First-principles data

Crystal, Symmetry, System, Method, Remark, Result
tetragonal ordered In0.5Al0.5P, P-4m2, "bromine-on-phosphorus substitution (Br_P), Δμ_i = 0 for all elements, relative to the elemental phases", HSE06, not checked against measurements, "defect formation enthalpy with the Fermi energy at midgap 1.15 eV; energetically most favorable charge state, Fermi level halfway between VBM and CBM 2 e; formation energy in the +2 charge state with the Fermi level at the valence band maximum -1.12 eV; formation energy in the 0 charge state with the Fermi level at the valence band maximum 1.97 eV"
a-InGaZnO (In:Ga:Zn = 5:1:6), -, "In atom (bonded to 5 O and 1 H; to 5 O without the defect; 2.00 Å from the defect) at an O vacancy with one H 2.1 Å away (charge -1; as H on metal; the missing O was bonded to 2 In and 2 Zn; the metals nearest to the vacant site are In at 1.4 Å, Zn at 2.2 Å, Zn at 2.6 Å, Zn at 2.7 Å and In at 2.7 Å)", LAK on r²SCAN geometries, "such values missed their lab check, which had only other elements; a learned potential made the glass; the structure isn't a minimum in HSE06; it may ionize in a larger cell; metals trap two of the electrons, and in HSE06 such forms are almost never as stable as charge +1; the sign means little, as η is near 1", C_Q(¹¹⁵In) -104 MHz
Hf0.25Zr0.75O2 (polar orthorhombic Pca2₁) doped with Ca on 3.12% of the cation sublattice and charge-balanced by vacancies on 1.56% of O sites, -, "zero stress, one Zr24Hf7CaO63 SQS supercell, best unconstrained minimum-energy path found for switching 32 f.u.", PBEsol, not checked against measurements, "transition-state energy for polarization switching, relative to the initial polar state 31.8 meV per formula unit"
"α-In2Se3-type monolayer Ga2SSe2 (Se-Ga-S-Ga-Se, bottom to top)", -, "in a form that is polar, but stacked as AbBaC, on its own relaxed lattice", PBEsol, not checked against measurements, energy relative to the polar phase 14.63 meV per 5-atom cell
gaseous C(OH), -, name: hydroxocarbon, binary-encounter-Bethe (BEB) theory on G0W0 levels//ωB97X-D3(BJ), not checked against measurements, total electron-impact ionization cross section at 10 eV 0.111 Å²; total electron-impact ionization cross section at 12 eV 0.270 Å²; total electron-impact ionization cross section at 15 eV 0.595 Å²; total electron-impact ionization cross section at 20 eV 1.29 Å²; total electron-impact ionization cross section at 30 eV 2.44 Å²; total electron-impact ionization cross section at 50 eV 3.51 Å²
the reaction W(cyclo[CCHCHCHCHCH])* → W* + cyclo[CCHCHCHCHCH]* on Si-terminated tetragonal WSi2(112) precovered with 14.5 Si per nm², -, 1.24 nm² cell, harmonic transition-state theory on RPBE//rev-vdW-DF2, an adsorbed state may be short-lived; the surface itself rearranges; the layer rearranges into a lower form than its reference; the search may have missed a lower arrangement of the layer, log10 of the reverse reaction rate per site in s⁻¹ at unit coverages and 300 °C 2.4
"Mo(110), with half a layer of O in threefold hollows (2×1)", -, "Hf atom (bonded to 10 C and 2 Cl, and to O of the surface) of intact adsorbed HfCp2Cl2, coverage 0.89 per nm²", r²SCAN on r²SCAN+rVV10 geometries, -, "Bader atomic charge q(Hf) in the electronic ground state 2.24 e; Bader charge on core-ionised Hf, counting the hole's positive charge 2.02 e; screening electrons gained by the adsorbate with the core hole (Bader count, which overstates charge transfer) 0.82"
O2 on Cl-precovered Ru(0001) (5.9 Cl/nm²), -, surface cell area 1.02 nm², r²SCAN+rVV10//rev-vdW-DF2, the same calculation in rev-vdW-DF2 missed its lab check on clean surfaces, adsorption energy ΔE_ads (exothermic negative) -1.71 eV
"Si(100)-(2×1), with one OH and one H on each dimer, and every OH on the same side of the row", -, "surface Si atom (bonded to H and 2 Si, and to Sn of the adsorbate; 1.6 Å below the adsorbate-free surface's top heavy atom) beside reacted SnCl4 (split into Cl3Sn (on Si) and Cl (on Si)), coverage 0.85 per nm²", HSE06 ΔSCF on r²SCAN+rVV10 geometries, "its lab check passed, but had no case like this; the surface is metastable, as it has a lower form; other products may be lower", "Si 2p3/2 core-level binding energy (CLBE, from the surface's pre-adsorption vacuum level, aligned to one measured peak) 104.31 eV; Si 2p3/2 binding energy shift relative to the substrate peak 0.63 eV"
α-Al2O3, R-3c, "Ca on Al's site next to Ge on Al's site, charge -1, spin 1/2, about C3 symmetry, nucleus: Ge with 6 O at 2.02 to 2.05 Å, part of the defect and with the most spin", DD-PBE0 on HSE06 geometries, this charge is never the stable one; the isotropic part lacks core polarization, isotropic ⁷³Ge hyperfine constant -1643 MHz; anisotropic ⁷³Ge hyperfine coupling constant b (A∥ = a + 2b) -2.31 MHz
Al(CH3)3···CH3CH2OH precursor complex on the gas-phase protolysis pathway to Al(CH3CH2O)(CH3)2 + CH4, -, singlet spin state, PW6B95-D3(BJ)//ωB97X-D3(BJ), not checked against measurements, enthalpy at 298 K with respect to the infinitely separated reactants -80.4 kJ mol⁻¹
amorphous In-Ga mixed oxide with a molar In-to-Ga ratio of 1:1, -, "O atom (neighbours Ga at 1.83 Å (which has 4 O), Ga at 1.86 Å (5 O), In at 2.16 Å (6 O)), pristine, quenched model 6, 1 eV broadening, energies calibrated against the measured ZnO peak", LAK with a full core hole on r²SCAN geometries, not checked against measurements; a learned potential made the glass, "O K-edge XANES peak height (absolute cross section, peak 1 of 2) 1.06 Mb; cross section at the 2nd of 2 maxima in the O K-edge NEXAFS 0.98 Mb"
rutile GeO2, P42/mnm, "Zn on Ge's site, charge 0, spin 1, about Cs symmetry, nucleus: O with 2 Ge at 1.95 to 1.97 Å and 1 Zn at 2.09 Å, with the most spin", HSE06, -, site-projected net spin of p character (PAW sphere) 0.697 electrons
one B atom on a free-standing hexagonal BN monolayer with one N atom and its three nearest neighbours removed and each of the 6 pore-edge atoms saturated by one H, -, in the landing configuration, rev-vdW-DF2 on r²SCAN+rVV10 geometries, bonds of the sheet break open, total spin magnetic moment 1 Bohr magnetons
a-InGaZnO (In:Ga:Zn = 10:1:1), -, metal with a share of the trapped electrons at an O vacancy (charge 0), r2SCAN, "such values missed their lab check, which had only other elements; a learned potential made the glass; some sites may ionize in a larger cell; some sites include a lasting rearrangement of the glass", mean abs(C_Q) of ¹¹⁵In bonded to 5 O (11 sites) 170 MHz
AlN(0001) with 3/4 ML of F (1 ML = one per top-layer Al atom), -, "surface Al atom (bonded to F and 3 N; 1.7 Å below the adsorbate-free surface's top heavy atom) beside intact adsorbed GaMe3, adsorbate coverage of 1.00 per nm²", r²SCAN ΔSCF on r²SCAN+rVV10 geometries, "its lab check passed, but had no case like this; the slab has an unscreened polarization field; the slab's own field lowers the top's lines by roughly 0.55 eV against the substrate's; at best metastable, as a reacted form is lower; a bond of the surface opens", Al 2p3/2 binding energy shift relative to the substrate peak -0.44 eV; ΔBE_initial(Al 2p3/2) vs. substrate peak -0.84 eV